Calculated properties

Q: What does DFT (r2SCAN) give for GaAg2Sc (space group Fm-3m)?
A: The formation enthalpy is -0.31 eV/atom.